Computed values

| compound | space group | method | result |
|---|---|---|---|
| MgMnV(PO4)2F2 | P-1 | r2SCAN+U | Mg a-axis RMS displacement at 298 K 0.083 Å; root mean square displacement (RMSD) of Mg along the crystallographic b axis at 298 K 0.064 Å; u_rms,∥c(Mg, 298 K) 0.094 Å; Mn a-axis RMS displacement at 298 K 0.092 Å; root mean square displacement (RMSD) of Mn along the crystallographic b axis at 298 K 0.061 Å; u_rms,∥c(Mn, 298 K) 0.104 Å |
| YPtGe | Pnma, no. 62 | r2SCAN meta-GGA | Y a-axis RMS displacement at 298 K 0.075 Å; root mean square displacement (RMSD) of Y along the crystallographic b axis at 298 K 0.082 Å; u_rms,∥c(Y, 298 K) 0.077 Å; Pt a-axis RMS displacement at 298 K 0.087 Å; root mean square displacement (RMSD) of Pt along the crystallographic b axis at 298 K 0.074 Å; u_rms,∥c(Pt, 298 K) 0.074 Å |
| BaCuP | P-6m2, no. 187 | r2SCAN meta-GGA | u_rms,∥c(Ba, 298 K) 0.093 Å; square root of the mean-square displacement (MSD) of Ba along an axis normal to c at 298 K 0.093 Å; u_rms,∥c(Cu, 298 K) 0.093 Å; square root of the mean-square displacement (MSD) of Cu along an axis normal to c at 298 K 0.100 Å; u_rms,∥c(P, 298 K) 0.100 Å; square root of the mean-square displacement (MSD) of P along an axis normal to c at 298 K 0.082 Å |
| GeTe | Pnma, no. 62 | r2SCAN+rVV10 | Ge a-axis RMS displacement at 298 K 0.144 Å; root mean square displacement (RMSD) of Ge along the crystallographic b axis at 298 K 0.126 Å; u_rms,∥c(Ge, 298 K) 0.145 Å; Te a-axis RMS displacement at 298 K 0.135 Å; root mean square displacement (RMSD) of Te along the crystallographic b axis at 298 K 0.111 Å; u_rms,∥c(Te, 298 K) 0.141 Å |
| Ba2Pd(AsO4)2 | C2/m, no. 12 | r2SCAN meta-GGA | Ba a-axis RMS displacement at 298 K 0.093 Å; root mean square displacement (RMSD) of Ba along the crystallographic b axis at 298 K 0.106 Å; u_rms,∥c(Ba, 298 K) 0.100 Å; Pd a-axis RMS displacement at 298 K 0.088 Å; root mean square displacement (RMSD) of Pd along the crystallographic b axis at 298 K 0.073 Å; u_rms,∥c(Pd, 298 K) 0.097 Å |
| Ba7CaIr2O12 | R32, no. 155 | r2SCAN meta-GGA | u_rms,∥c(Ba, 298 K) 0.085 Å; square root of the mean-square displacement (MSD) of Ba along an axis normal to c at 298 K 0.087 Å; u_rms,∥c(Ca, 298 K) 0.075 Å; square root of the mean-square displacement (MSD) of Ca along an axis normal to c at 298 K 0.084 Å; u_rms,∥c(Ir, 298 K) 0.060 Å; square root of the mean-square displacement (MSD) of Ir along an axis normal to c at 298 K 0.064 Å |
| Sc4As3S | Cmmm, no. 65 | r2SCAN meta-GGA | S a-axis RMS displacement at 298 K 0.078 Å; root mean square displacement (RMSD) of S along the crystallographic b axis at 298 K 0.075 Å; u_rms,∥c(S, 298 K) 0.079 Å |
| Na3LiWO5 | P-1, no. 2 | r2SCAN meta-GGA | Na a-axis RMS displacement at 298 K 0.096 Å; root mean square displacement (RMSD) of Na along the crystallographic b axis at 298 K 0.096 Å; u_rms,∥c(Na, 298 K) 0.115 Å; Li a-axis RMS displacement at 298 K 0.123 Å; root mean square displacement (RMSD) of Li along the crystallographic b axis at 298 K 0.117 Å; u_rms,∥c(Li, 298 K) 0.114 Å |
| CaLa2Se4 | P2/m, no. 10 | r2SCAN+rVV10 | Se a-axis RMS displacement at 298 K 0.101 Å; root mean square displacement (RMSD) of Se along the crystallographic b axis at 298 K 0.100 Å; u_rms,∥c(Se, 298 K) 0.103 Å |
| Ba2GeN2 | Cmce, no. 64 | r2SCAN meta-GGA | N a-axis RMS displacement at 298 K 0.146 Å; root mean square displacement (RMSD) of N along the crystallographic b axis at 298 K 0.098 Å; u_rms,∥c(N, 298 K) 0.118 Å |
| minyulite (KAl2(PO4)2(OH)·4H2O) | - | r2SCAN+rVV10 | K a-axis RMS displacement at 298 K 0.096 Å; root mean square displacement (RMSD) of K along the crystallographic b axis at 298 K 0.138 Å; u_rms,∥c(K, 298 K) 0.145 Å; Al a-axis RMS displacement at 298 K 0.070 Å; root mean square displacement (RMSD) of Al along the crystallographic b axis at 298 K 0.072 Å; u_rms,∥c(Al, 298 K) 0.080 Å |
| Ca2ZrSnO6 | R3, no. 146 | r2SCAN meta-GGA | u_rms,∥c(Ca, 298 K) 0.093 Å; square root of the mean-square displacement (MSD) of Ca along an axis normal to c at 298 K 0.077 Å; u_rms,∥c(Zr, 298 K) 0.060 Å; square root of the mean-square displacement (MSD) of Zr along an axis normal to c at 298 K 0.057 Å; u_rms,∥c(Sn, 298 K) 0.057 Å; square root of the mean-square displacement (MSD) of Sn along an axis normal to c at 298 K 0.054 Å |
| PbB4O7 | Pmn2_1, no. 31 | r2SCAN meta-GGA | O a-axis RMS displacement at 298 K 0.062 Å; root mean square displacement (RMSD) of O along the crystallographic b axis at 298 K 0.065 Å; u_rms,∥c(O, 298 K) 0.063 Å |
| plumboselite (Pb3O2(SeO3)) | - | r2SCAN+rVV10 | O a-axis RMS displacement at 298 K 0.122 Å; root mean square displacement (RMSD) of O along the crystallographic b axis at 298 K 0.130 Å; u_rms,∥c(O, 298 K) 0.129 Å |
| Zn2SiO5 | Imm2 | r2SCAN meta-GGA | O a-axis RMS displacement at 298 K 0.103 Å; root mean square displacement (RMSD) of O along the crystallographic b axis at 298 K 0.108 Å; u_rms,∥c(O, 298 K) 0.106 Å |
| BiVO(PO4) | P-1, no. 2 | r2SCAN+U | P a-axis RMS displacement at 298 K 0.076 Å; root mean square displacement (RMSD) of P along the crystallographic b axis at 298 K 0.070 Å; u_rms,∥c(P, 298 K) 0.068 Å; O a-axis RMS displacement at 298 K 0.093 Å; root mean square displacement (RMSD) of O along the crystallographic b axis at 298 K 0.093 Å; u_rms,∥c(O, 298 K) 0.089 Å |
| Rb2PbTh2Te6 | C2/m, no. 12 | r2SCAN+rVV10 | Th a-axis RMS displacement at 298 K 0.104 Å; root mean square displacement (RMSD) of Th along the crystallographic b axis at 298 K 0.109 Å; u_rms,∥c(Th, 298 K) 0.133 Å; Te a-axis RMS displacement at 298 K 0.128 Å; root mean square displacement (RMSD) of Te along the crystallographic b axis at 298 K 0.127 Å; u_rms,∥c(Te, 298 K) 0.134 Å |
| Tm(SeO3)Cl | Pnma, no. 62 | r2SCAN meta-GGA | Tm a-axis RMS displacement at 298 K 0.097 Å; root mean square displacement (RMSD) of Tm along the crystallographic b axis at 298 K 0.076 Å; u_rms,∥c(Tm, 298 K) 0.079 Å; Se a-axis RMS displacement at 298 K 0.092 Å; root mean square displacement (RMSD) of Se along the crystallographic b axis at 298 K 0.094 Å; u_rms,∥c(Se, 298 K) 0.095 Å |
| K2Li3FeO4 | P2_1/c, no. 14 | r2SCAN+U | K a-axis RMS displacement at 298 K 0.124 Å; root mean square displacement (RMSD) of K along the crystallographic b axis at 298 K 0.114 Å; u_rms,∥c(K, 298 K) 0.117 Å; Li a-axis RMS displacement at 298 K 0.106 Å; root mean square displacement (RMSD) of Li along the crystallographic b axis at 298 K 0.112 Å; u_rms,∥c(Li, 298 K) 0.106 Å |
| BaCaMgSbP | Cmc21 | r2SCAN+rVV10 | Ba a-axis RMS displacement at 298 K 0.098 Å; root mean square displacement (RMSD) of Ba along the crystallographic b axis at 298 K 0.109 Å; u_rms,∥c(Ba, 298 K) 0.132 Å; Ca a-axis RMS displacement at 298 K 0.100 Å; root mean square displacement (RMSD) of Ca along the crystallographic b axis at 298 K 0.121 Å; u_rms,∥c(Ca, 298 K) 0.100 Å |
| CaNi2Si | P6_3/mmc, no. 194 | r2SCAN meta-GGA | u_rms,∥c(Ca, 298 K) 0.091 Å; square root of the mean-square displacement (MSD) of Ca along an axis normal to c at 298 K 0.107 Å; u_rms,∥c(Ni, 298 K) 0.099 Å; square root of the mean-square displacement (MSD) of Ni along an axis normal to c at 298 K 0.071 Å; u_rms,∥c(Si, 298 K) 0.111 Å; square root of the mean-square displacement (MSD) of Si along an axis normal to c at 298 K 0.070 Å |
| monoclinic ScOF | P2_1/c, no. 14 | r2SCAN meta-GGA | Sc a-axis RMS displacement at 298 K 0.061 Å; root mean square displacement (RMSD) of Sc along the crystallographic b axis at 298 K 0.060 Å; u_rms,∥c(Sc, 298 K) 0.063 Å; O a-axis RMS displacement at 298 K 0.077 Å; root mean square displacement (RMSD) of O along the crystallographic b axis at 298 K 0.065 Å; u_rms,∥c(O, 298 K) 0.067 Å |
| SrMn3(PO4)3 | Imma | r2SCAN+U | P a-axis RMS displacement at 298 K 0.070 Å; root mean square displacement (RMSD) of P along the crystallographic b axis at 298 K 0.068 Å; u_rms,∥c(P, 298 K) 0.067 Å; O a-axis RMS displacement at 298 K 0.092 Å; root mean square displacement (RMSD) of O along the crystallographic b axis at 298 K 0.089 Å; u_rms,∥c(O, 298 K) 0.088 Å |
| CaPt(BO3)2 | R-3, no. 148 | r2SCAN meta-GGA | u_rms,∥c(Ca, 298 K) 0.073 Å; square root of the mean-square displacement (MSD) of Ca along an axis normal to c at 298 K 0.080 Å; u_rms,∥c(Pt, 298 K) 0.062 Å; square root of the mean-square displacement (MSD) of Pt along an axis normal to c at 298 K 0.049 Å; u_rms,∥c(B, 298 K) 0.078 Å; square root of the mean-square displacement (MSD) of B along an axis normal to c at 298 K 0.065 Å |
| KEuMo2O8 | P-1, no. 2 | r2SCAN meta-GGA | K a-axis RMS displacement at 298 K 0.139 Å; root mean square displacement (RMSD) of K along the crystallographic b axis at 298 K 0.118 Å; u_rms,∥c(K, 298 K) 0.116 Å; Eu a-axis RMS displacement at 298 K 0.081 Å; root mean square displacement (RMSD) of Eu along the crystallographic b axis at 298 K 0.080 Å; u_rms,∥c(Eu, 298 K) 0.088 Å |
| RbDyZnTe3 | Cmcm, no. 63 | r2SCAN+rVV10 | Rb a-axis RMS displacement at 298 K 0.139 Å; root mean square displacement (RMSD) of Rb along the crystallographic b axis at 298 K 0.146 Å; u_rms,∥c(Rb, 298 K) 0.201 Å; Dy a-axis RMS displacement at 298 K 0.101 Å; root mean square displacement (RMSD) of Dy along the crystallographic b axis at 298 K 0.135 Å; u_rms,∥c(Dy, 298 K) 0.108 Å |
| TlGdTe2 | R-3m | r2SCAN+rVV10 | u_rms,∥c(Tl, 298 K) 0.150 Å; square root of the mean-square displacement (MSD) of Tl along an axis normal to c at 298 K 0.157 Å; u_rms,∥c(Gd, 298 K) 0.118 Å; square root of the mean-square displacement (MSD) of Gd along an axis normal to c at 298 K 0.097 Å; u_rms,∥c(Te, 298 K) 0.110 Å; square root of the mean-square displacement (MSD) of Te along an axis normal to c at 298 K 0.105 Å |
| EuPdP | P6_3/mmc, no. 194 | r2SCAN meta-GGA | u_rms,∥c(Eu, 298 K) 0.087 Å; square root of the mean-square displacement (MSD) of Eu along an axis normal to c at 298 K 0.091 Å; u_rms,∥c(Pd, 298 K) 0.097 Å; square root of the mean-square displacement (MSD) of Pd along an axis normal to c at 298 K 0.083 Å; u_rms,∥c(P, 298 K) 0.113 Å; square root of the mean-square displacement (MSD) of P along an axis normal to c at 298 K 0.082 Å |
| Ca3Al2N4 | Pnna, no. 52 | r2SCAN meta-GGA | N a-axis RMS displacement at 298 K 0.084 Å; root mean square displacement (RMSD) of N along the crystallographic b axis at 298 K 0.073 Å; u_rms,∥c(N, 298 K) 0.089 Å |
| Ba(NH3)2Br2 | R-3m, no. 166 | r2SCAN+rVV10 | u_rms,∥c(Ba, 298 K) 0.133 Å; square root of the mean-square displacement (MSD) of Ba along an axis normal to c at 298 K 0.128 Å; u_rms,∥c(N, 298 K) 0.154 Å; square root of the mean-square displacement (MSD) of N along an axis normal to c at 298 K 0.155 Å; u_rms,∥c(H, 298 K) 0.244 Å; square root of the mean-square displacement (MSD) of H along an axis normal to c at 298 K 0.221 Å |
| La2Rh3Si5 | Ibam, no. 72 | r2SCAN meta-GGA | Si a-axis RMS displacement at 298 K 0.075 Å; root mean square displacement (RMSD) of Si along the crystallographic b axis at 298 K 0.082 Å; u_rms,∥c(Si, 298 K) 0.082 Å |
| AgMgNiF6 | C2/c, no. 15 | r2SCAN+U | Ag a-axis RMS displacement at 298 K 0.085 Å; root mean square displacement (RMSD) of Ag along the crystallographic b axis at 298 K 0.093 Å; u_rms,∥c(Ag, 298 K) 0.085 Å; Mg a-axis RMS displacement at 298 K 0.088 Å; root mean square displacement (RMSD) of Mg along the crystallographic b axis at 298 K 0.089 Å; u_rms,∥c(Mg, 298 K) 0.106 Å |